Computed values

crystal & space group & case & theory & result \\
\hline
AuScS2 & R-3m & - & AMSET without the carriers' screening of phonons (r2SCAN's bands fitted to HSE06's, with spin-orbit coupling) & n-type carrier mobility at 900 K computed with AMSET 8 cm2/V·s; n-type PF_max at 900 K calculated with AMSET 21.9 μW/(cm K²); Seebeck coefficient calculated with AMSET at 900 K and an electron concentration of 10¹⁹ cm⁻³ -531 μV/K; maximum n-type thermoelectric figure of merit at 900 K for an assumed κ$_L$ 1.10; AMSET-calculated n-type mobility at 900 K along the axis with the second-highest mobility 9 cm2/V·s; electron POP scattering rate at 900 K (undoped crystal) 277.5 per ps \\
Cu$_2$CdO$_4$ & I4$_1$/a, tetragonal & - & AMSET without the carriers' screening of phonons (r2SCAN's bands fitted to HSE06's, with spin-orbit coupling) & n-type carrier mobility at 900 K computed with AMSET 6 cm2/V·s; n-type PF_max at 900 K calculated with AMSET 14.1 μW/(cm K²); Seebeck coefficient calculated with AMSET at 900 K and an electron concentration of 10¹⁹ cm⁻³ -508 μV/K; maximum n-type thermoelectric figure of merit at 900 K for an assumed κ$_L$ 0.85; AMSET-calculated n-type mobility at 900 K along the axis with the second-highest mobility 8 cm2/V·s; electron POP scattering rate at 900 K (undoped crystal) 166.0 per ps \\
La$_3$AgSnSe$_7$ & P6$_3$, hexagonal & - & AMSET without the carriers' screening of phonons (r2SCAN's bands fitted to HSE06's, with spin-orbit coupling) & n-type carrier mobility at 900 K computed with AMSET 3 cm2/V·s; n-type PF_max at 900 K calculated with AMSET 3.8 μW/(cm K²); Seebeck coefficient calculated with AMSET at 900 K and an electron concentration of 10¹⁹ cm⁻³ -481 μV/K; maximum n-type thermoelectric figure of merit at 900 K for an assumed κ$_L$ 0.30; AMSET-calculated n-type mobility at 900 K along the axis with the second-highest mobility 1 cm2/V·s; electron POP scattering rate at 900 K (undoped crystal) 462.6 per ps \\
orthorhombic ZnSnN2 & Pna21 & - & AMSET without the carriers' screening of phonons (r2SCAN's bands fitted to HSE06's, with spin-orbit coupling) & n-type carrier mobility at 900 K computed with AMSET 152 cm2/V·s; n-type PF_max at 900 K calculated with AMSET 6.1 μW/(cm K²); Seebeck coefficient calculated with AMSET at 900 K and an electron concentration of 10¹⁹ cm⁻³ -182 μV/K; maximum n-type thermoelectric figure of merit at 900 K for an assumed κ$_L$ 0.41; AMSET-calculated n-type mobility at 900 K along the axis with the second-highest mobility 149 cm2/V·s; electron POP scattering rate at 900 K (undoped crystal) 70.8 per ps \\
pyroxene-type BiGaO$_3$ & - & - & AMSET without the carriers' screening of phonons (r2SCAN's bands fitted to HSE06's, with spin-orbit coupling) & n-type carrier mobility at 900 K computed with AMSET 8 cm2/V·s; n-type PF_max at 900 K calculated with AMSET 2.1 μW/(cm K²); Seebeck coefficient calculated with AMSET at 900 K and an electron concentration of 10¹⁹ cm⁻³ -310 μV/K; maximum n-type thermoelectric figure of merit at 900 K for an assumed κ$_L$ 0.16; AMSET-calculated n-type mobility at 900 K along the axis with the second-highest mobility 8 cm2/V·s; electron POP scattering rate at 900 K (undoped crystal) 521.5 per ps \\
Rb$_2$Sn$_2$O$_3$ & I2$_1$3, cubic & - & AMSET without the carriers' screening of phonons (r2SCAN's bands fitted to HSE06's, with spin-orbit coupling) & n-type carrier mobility at 900 K computed with AMSET 6 cm2/V·s; n-type PF_max at 900 K calculated with AMSET 9.8 μW/(cm K²); Seebeck coefficient calculated with AMSET at 900 K and an electron concentration of 10¹⁹ cm⁻³ -441 μV/K; maximum n-type thermoelectric figure of merit at 900 K for an assumed κ$_L$ 0.48; AMSET-calculated n-type mobility at 900 K along the axis with the second-highest mobility 6 cm2/V·s; electron POP scattering rate at 900 K (undoped crystal) 318.9 per ps \\
Mg$_2$InSbN$_4$ & Pmn2$_1$, orthorhombic & - & AMSET without the carriers' screening of phonons (r2SCAN's bands fitted to HSE06's, with spin-orbit coupling) & n-type carrier mobility at 900 K computed with AMSET 64 cm2/V·s; n-type PF_max at 900 K calculated with AMSET 4.7 μW/(cm K²); Seebeck coefficient calculated with AMSET at 900 K and an electron concentration of 10¹⁹ cm⁻³ -222 μV/K; maximum n-type thermoelectric figure of merit at 900 K for an assumed κ$_L$ 0.32; AMSET-calculated n-type mobility at 900 K along the axis with the second-highest mobility 63 cm2/V·s; electron POP scattering rate at 900 K (undoped crystal) 115.4 per ps \\
KPt$_2$Se$_3$ & R$\bar{3}$m, rhombohedral & - & AMSET without the carriers' screening of phonons (r2SCAN's bands fitted to HSE06's, with spin-orbit coupling) & n-type carrier mobility at 900 K computed with AMSET 31 cm2/V·s; n-type PF_max at 900 K calculated with AMSET 19.3 μW/(cm K²); Seebeck coefficient calculated with AMSET at 900 K and an electron concentration of 10¹⁹ cm⁻³ -417 μV/K; maximum n-type thermoelectric figure of merit at 900 K for an assumed κ$_L$ 1.10; AMSET-calculated n-type mobility at 900 K along the axis with the second-highest mobility 36 cm2/V·s; electron POP scattering rate at 900 K (undoped crystal) 118.7 per ps \\
Mo2SbAs3O12 & Pm & temperature: 900, bands: hse06, carriers: electrons, doping: 19 & AMSET without the carriers' screening of phonons (r2SCAN's bands fitted to HSE06's, without spin-orbit coupling) & n-type carrier mobility at 900 K computed with AMSET 1 cm2/V·s; AMSET-calculated n-type mobility at 900 K along the axis with the second-highest mobility 2 cm2/V·s; fraction of electron scattering due to polar phonons in the pure crystal at 900 K 65 %; electron POP scattering rate at 900 K (undoped crystal) 597.8 per ps; μ$_e$ (n = 10¹⁹ cm⁻³, 900 K, AMSET) 1 cm2/V·s; electrical conductivity at an electron concentration of 10¹⁹ cm⁻³ and 900 K (AMSET) 2 S/cm \\
RbYTe$_2$ & P6$_3$/mmc, hexagonal & - & AMSET without the carriers' screening of phonons (r2SCAN's bands fitted to HSE06's, with spin-orbit coupling) & n-type carrier mobility at 900 K computed with AMSET 8 cm2/V·s; n-type PF_max at 900 K calculated with AMSET 12.5 μW/(cm K²); Seebeck coefficient calculated with AMSET at 900 K and an electron concentration of 10¹⁹ cm⁻³ -471 μV/K; maximum n-type thermoelectric figure of merit at 900 K for an assumed κ$_L$ 0.69; AMSET-calculated n-type mobility at 900 K along the axis with the second-highest mobility 9 cm2/V·s; electron POP scattering rate at 900 K (undoped crystal) 402.0 per ps \\
Ruddlesden-Popper Ba$_2$ZrO$_4$ & - & - & AMSET without the carriers' screening of phonons (r2SCAN's bands fitted to HSE06's, with spin-orbit coupling) & n-type carrier mobility at 900 K computed with AMSET 4 cm2/V·s; n-type PF_max at 900 K calculated with AMSET 3.5 μW/(cm K²); Seebeck coefficient calculated with AMSET at 900 K and an electron concentration of 10¹⁹ cm⁻³ -408 μV/K; maximum n-type thermoelectric figure of merit at 900 K for an assumed κ$_L$ 0.25; AMSET-calculated n-type mobility at 900 K along the axis with the second-highest mobility 6 cm2/V·s; electron POP scattering rate at 900 K (undoped crystal) 748.0 per ps \\
HgSiN$_2$ & Pna2$_1$, orthorhombic & - & AMSET without the carriers' screening of phonons (r2SCAN's bands fitted to HSE06's, with spin-orbit coupling) & n-type carrier mobility at 900 K computed with AMSET 18 cm2/V·s; n-type PF_max at 900 K calculated with AMSET 3.8 μW/(cm K²); Seebeck coefficient calculated with AMSET at 900 K and an electron concentration of 10¹⁹ cm⁻³ -294 μV/K; maximum n-type thermoelectric figure of merit at 900 K for an assumed κ$_L$ 0.27; AMSET-calculated n-type mobility at 900 K along the axis with the second-highest mobility 18 cm2/V·s; electron POP scattering rate at 900 K (undoped crystal) 259.0 per ps \\
BaLaGa$_3$O$_7$ & Cmm2, orthorhombic & - & AMSET without the carriers' screening of phonons (r2SCAN's bands fitted to HSE06's, with spin-orbit coupling) & n-type carrier mobility at 900 K computed with AMSET 7 cm2/V·s; n-type PF_max at 900 K calculated with AMSET 1.9 μW/(cm K²); Seebeck coefficient calculated with AMSET at 900 K and an electron concentration of 10¹⁹ cm⁻³ -310 μV/K; maximum n-type thermoelectric figure of merit at 900 K for an assumed κ$_L$ 0.15; AMSET-calculated n-type mobility at 900 K along the axis with the second-highest mobility 7 cm2/V·s; electron POP scattering rate at 900 K (undoped crystal) 598.1 per ps \\
AgZn$_2$InS$_4$ & I$\bar{4}$2m, tetragonal & - & AMSET without the carriers' screening of phonons (r2SCAN's bands fitted to HSE06's, with spin-orbit coupling) & n-type carrier mobility at 900 K computed with AMSET 54 cm2/V·s; n-type PF_max at 900 K calculated with AMSET 4.7 μW/(cm K²); Seebeck coefficient calculated with AMSET at 900 K and an electron concentration of 10¹⁹ cm⁻³ -233 μV/K; maximum n-type thermoelectric figure of merit at 900 K for an assumed κ$_L$ 0.33; AMSET-calculated n-type mobility at 900 K along the axis with the second-highest mobility 53 cm2/V·s; electron POP scattering rate at 900 K (undoped crystal) 138.7 per ps \\
In$_6$MoO$_{12}$ & R$\bar{3}$, rhombohedral & - & AMSET without the carriers' screening of phonons (r2SCAN's bands fitted to HSE06's, with spin-orbit coupling) & n-type carrier mobility at 900 K computed with AMSET 0.0 cm2/V·s; n-type PF_max at 900 K calculated with AMSET 0.9 μW/(cm K²); Seebeck coefficient calculated with AMSET at 900 K and an electron concentration of 10¹⁹ cm⁻³ -586 μV/K; maximum n-type thermoelectric figure of merit at 900 K for an assumed κ$_L$ 0.08; AMSET-calculated n-type mobility at 900 K along the axis with the second-highest mobility 0.0 cm2/V·s; electron POP scattering rate at 900 K (undoped crystal) 1280.0 per ps \\
ordered Mg$_{0.5}$Cd$_{0.5}$O & Pna2$_1$, orthorhombic & temperature: 900, bands: hse06, carriers: electrons, doping: 19 & AMSET without the carriers' screening of phonons (r2SCAN's bands fitted to HSE06's, with spin-orbit coupling) & n-type carrier mobility at 900 K computed with AMSET 15 cm2/V·s; AMSET-calculated n-type mobility at 900 K along the axis with the second-highest mobility 15 cm2/V·s; fraction of electron scattering due to polar phonons in the pure crystal at 900 K 90 %; electron POP scattering rate at 900 K (undoped crystal) 303.7 per ps; μ$_e$ (n = 10¹⁹ cm⁻³, 900 K, AMSET) 14 cm2/V·s; electrical conductivity at an electron concentration of 10¹⁹ cm⁻³ and 900 K (AMSET) 22 S/cm \\
ZnBeGe2N4 & I-4 & - & AMSET without the carriers' screening of phonons (r2SCAN's bands fitted to HSE06's, with spin-orbit coupling) & n-type carrier mobility at 900 K computed with AMSET 49 cm2/V·s; n-type PF_max at 900 K calculated with AMSET 5.0 μW/(cm K²); Seebeck coefficient calculated with AMSET at 900 K and an electron concentration of 10¹⁹ cm⁻³ -250 μV/K; maximum n-type thermoelectric figure of merit at 900 K for an assumed κ$_L$ 0.33; AMSET-calculated n-type mobility at 900 K along the axis with the second-highest mobility 48 cm2/V·s; electron POP scattering rate at 900 K (undoped crystal) 114.3 per ps \\
Mg3V2O8 & Cmce & - & AMSET without the carriers' screening of phonons (r2SCAN's bands fitted to HSE06's, with spin-orbit coupling) & n-type carrier mobility at 900 K computed with AMSET 0.0 cm2/V·s; n-type PF_max at 900 K calculated with AMSET 0.7 μW/(cm K²); Seebeck coefficient calculated with AMSET at 900 K and an electron concentration of 10¹⁹ cm⁻³ -642 μV/K; maximum n-type thermoelectric figure of merit at 900 K for an assumed κ$_L$ 0.07; AMSET-calculated n-type mobility at 900 K along the axis with the second-highest mobility 0.0 cm2/V·s; electron POP scattering rate at 900 K (undoped crystal) 933.1 per ps \\
AlSiS & R-3m & temperature: 900, bands: hse06, carriers: electrons, doping: 19 & AMSET without the carriers' screening of phonons (r2SCAN's bands fitted to HSE06's, with spin-orbit coupling) & n-type carrier mobility at 900 K computed with AMSET 19 cm2/V·s; AMSET-calculated n-type mobility at 900 K along the axis with the second-highest mobility 21 cm2/V·s; fraction of electron scattering due to polar phonons in the pure crystal at 900 K 80 %; electron POP scattering rate at 900 K (undoped crystal) 117.8 per ps; μ$_e$ (n = 10¹⁹ cm⁻³, 900 K, AMSET) 16 cm2/V·s; electrical conductivity at an electron concentration of 10¹⁹ cm⁻³ and 900 K (AMSET) 26 S/cm \\
B$_2$AsP & I$\bar{4}$2d, tetragonal & - & AMSET without the carriers' screening of phonons (r2SCAN's bands fitted to HSE06's, with spin-orbit coupling) & n-type carrier mobility at 900 K computed with AMSET 547 cm2/V·s; n-type PF_max at 900 K calculated with AMSET 140.0 μW/(cm K²); Seebeck coefficient calculated with AMSET at 900 K and an electron concentration of 10¹⁹ cm⁻³ -471 μV/K; maximum n-type thermoelectric figure of merit at 900 K for an assumed κ$_L$ 3.71; AMSET-calculated n-type mobility at 900 K along the axis with the second-highest mobility 586 cm2/V·s; electron POP scattering rate at 900 K (undoped crystal) 2.0 per ps \\
CaSnF$_4$ & P4/mmm, tetragonal & - & AMSET without the carriers' screening of phonons (r2SCAN's bands fitted to HSE06's, with spin-orbit coupling) & n-type carrier mobility at 900 K computed with AMSET 2 cm2/V·s; n-type PF_max at 900 K calculated with AMSET 3.0 μW/(cm K²); Seebeck coefficient calculated with AMSET at 900 K and an electron concentration of 10¹⁹ cm⁻³ -415 μV/K; maximum n-type thermoelectric figure of merit at 900 K for an assumed κ$_L$ 0.20; AMSET-calculated n-type mobility at 900 K along the axis with the second-highest mobility 2 cm2/V·s; electron POP scattering rate at 900 K (undoped crystal) 1279.9 per ps \\
MgSbO$_3$ & R3, rhombohedral & - & AMSET without the carriers' screening of phonons (r2SCAN's bands fitted to HSE06's, with spin-orbit coupling) & n-type carrier mobility at 900 K computed with AMSET 2 cm2/V·s; n-type PF_max at 900 K calculated with AMSET 2.4 μW/(cm K²); Seebeck coefficient calculated with AMSET at 900 K and an electron concentration of 10¹⁹ cm⁻³ -419 μV/K; maximum n-type thermoelectric figure of merit at 900 K for an assumed κ$_L$ 0.19; AMSET-calculated n-type mobility at 900 K along the axis with the second-highest mobility 3 cm2/V·s; electron POP scattering rate at 900 K (undoped crystal) 769.0 per ps \\
ordered Mg$_{0.75}$Zn$_{0.25}$O & Pm$\bar{3}$m, cubic & - & AMSET without the carriers' screening of phonons (r2SCAN's bands fitted to HSE06's, with spin-orbit coupling) & n-type carrier mobility at 900 K computed with AMSET 15 cm2/V·s; n-type PF_max at 900 K calculated with AMSET 2.2 μW/(cm K²); Seebeck coefficient calculated with AMSET at 900 K and an electron concentration of 10¹⁹ cm⁻³ -260 μV/K; maximum n-type thermoelectric figure of merit at 900 K for an assumed κ$_L$ 0.16; AMSET-calculated n-type mobility at 900 K along the axis with the second-highest mobility 15 cm2/V·s; electron POP scattering rate at 900 K (undoped crystal) 350.2 per ps \\
Ba$_5$OS$_4$ & R$\bar{3}$m, rhombohedral & temperature: 900, bands: hse06, carriers: electrons, doping: 19 & AMSET without the carriers' screening of phonons (r2SCAN's bands fitted to HSE06's, with spin-orbit coupling) & n-type carrier mobility at 900 K computed with AMSET 4 cm2/V·s; AMSET-calculated n-type mobility at 900 K along the axis with the second-highest mobility 4 cm2/V·s; fraction of electron scattering due to polar phonons in the pure crystal at 900 K 98 %; electron POP scattering rate at 900 K (undoped crystal) 861.5 per ps; μ$_e$ (n = 10¹⁹ cm⁻³, 900 K, AMSET) 4 cm2/V·s; electrical conductivity at an electron concentration of 10¹⁹ cm⁻³ and 900 K (AMSET) 6 S/cm \\
TlYTe$_2$ & R$\bar{3}$m, rhombohedral & - & AMSET without the carriers' screening of phonons (r2SCAN's bands fitted to HSE06's, with spin-orbit coupling) & n-type carrier mobility at 900 K computed with AMSET 6 cm2/V·s; n-type PF_max at 900 K calculated with AMSET 16.8 μW/(cm K²); Seebeck coefficient calculated with AMSET at 900 K and an electron concentration of 10¹⁹ cm⁻³ -524 μV/K; maximum n-type thermoelectric figure of merit at 900 K for an assumed κ$_L$ 1.01; AMSET-calculated n-type mobility at 900 K along the axis with the second-highest mobility 9 cm2/V·s; electron POP scattering rate at 900 K (undoped crystal) 426.3 per ps \\
MgGa$_2$SnN$_4$ & Pc, monoclinic & temperature: 900, bands: hse06, carriers: electrons, doping: 19 & AMSET without the carriers' screening of phonons (r2SCAN's bands fitted to HSE06's, with spin-orbit coupling) & n-type carrier mobility at 900 K computed with AMSET 73 cm2/V·s; AMSET-calculated n-type mobility at 900 K along the axis with the second-highest mobility 73 cm2/V·s; fraction of electron scattering due to polar phonons in the pure crystal at 900 K 94 %; electron POP scattering rate at 900 K (undoped crystal) 101.2 per ps; μ$_e$ (n = 10¹⁹ cm⁻³, 900 K, AMSET) 54 cm2/V·s; electrical conductivity at an electron concentration of 10¹⁹ cm⁻³ and 900 K (AMSET) 86 S/cm \\
ordered Mg$_{0.5}$Hg$_{0.5}$Te & R3m, rhombohedral & temperature: 900, carriers: electrons, doping: 19 & AMSET, without screening, in r2SCAN with spin-orbit coupling & n-type carrier mobility at 900 K computed with AMSET 153 cm2/V·s; Seebeck coefficient calculated with AMSET at 900 K and an electron concentration of 10¹⁹ cm⁻³ -141 μV/K; n-type PF_max at 900 K calculated with AMSET 3.5 μW/(cm K²) \\
scheelite SrWO4 & I41/a & - & AMSET without the carriers' screening of phonons (r2SCAN's bands fitted to HSE06's, with spin-orbit coupling) & n-type carrier mobility at 900 K computed with AMSET 0.0 cm2/V·s; n-type PF_max at 900 K calculated with AMSET 1.3 μW/(cm K²); Seebeck coefficient calculated with AMSET at 900 K and an electron concentration of 10¹⁹ cm⁻³ -608 μV/K; maximum n-type thermoelectric figure of merit at 900 K for an assumed κ$_L$ 0.11; AMSET-calculated n-type mobility at 900 K along the axis with the second-highest mobility 0.0 cm2/V·s; electron POP scattering rate at 900 K (undoped crystal) 1300.1 per ps \\
La2ZnO4 & Pnma & - & AMSET without the carriers' screening of phonons (r2SCAN's bands fitted to HSE06's, with spin-orbit coupling) & n-type carrier mobility at 900 K computed with AMSET 4 cm2/V·s; n-type PF_max at 900 K calculated with AMSET 1.5 μW/(cm K²); Seebeck coefficient calculated with AMSET at 900 K and an electron concentration of 10¹⁹ cm⁻³ -347 μV/K; maximum n-type thermoelectric figure of merit at 900 K for an assumed κ$_L$ 0.12; AMSET-calculated n-type mobility at 900 K along the axis with the second-highest mobility 4 cm2/V·s; electron POP scattering rate at 900 K (undoped crystal) 659.6 per ps \\
Cu$_2$MgBr$_4$ & I$\bar{4}$2m, tetragonal & - & AMSET without the carriers' screening of phonons (r2SCAN's bands fitted to HSE06's, with spin-orbit coupling) & n-type carrier mobility at 900 K computed with AMSET 16 cm2/V·s; Seebeck coefficient calculated with AMSET at 900 K and an electron concentration of 10¹⁹ cm⁻³ -291 μV/K; AMSET-calculated n-type mobility at 900 K along the axis with the second-highest mobility 16 cm2/V·s; electron POP scattering rate at 900 K (undoped crystal) 317.1 per ps; fraction of electron scattering due to polar phonons in the pure crystal at 900 K 94 %; electrical conductivity at an electron concentration of 10¹⁹ cm⁻³ and 900 K (AMSET) 23 S/cm \\
Cd$_2$ZnSe$_3$ & Cmc2$_1$, orthorhombic & temperature: 900, bands: hse06, carriers: electrons, doping: 19 & AMSET without the carriers' screening of phonons (r2SCAN's bands fitted to HSE06's, with spin-orbit coupling) & n-type carrier mobility at 900 K computed with AMSET 95 cm2/V·s; AMSET-calculated n-type mobility at 900 K along the axis with the second-highest mobility 97 cm2/V·s; fraction of electron scattering due to polar phonons in the pure crystal at 900 K 95 %; electron POP scattering rate at 900 K (undoped crystal) 120.5 per ps; μ$_e$ (n = 10¹⁹ cm⁻³, 900 K, AMSET) 78 cm2/V·s; electrical conductivity at an electron concentration of 10¹⁹ cm⁻³ and 900 K (AMSET) 125 S/cm \\
Mg$_2$ZnO$_3$ & P$\bar{3}$m1, trigonal & - & AMSET without the carriers' screening of phonons (r2SCAN's bands fitted to HSE06's, with spin-orbit coupling) & n-type carrier mobility at 900 K computed with AMSET 12 cm2/V·s; n-type PF_max at 900 K calculated with AMSET 2.0 μW/(cm K²); Seebeck coefficient calculated with AMSET at 900 K and an electron concentration of 10¹⁹ cm⁻³ -271 μV/K; maximum n-type thermoelectric figure of merit at 900 K for an assumed κ$_L$ 0.15; AMSET-calculated n-type mobility at 900 K along the axis with the second-highest mobility 12 cm2/V·s; electron POP scattering rate at 900 K (undoped crystal) 401.2 per ps \\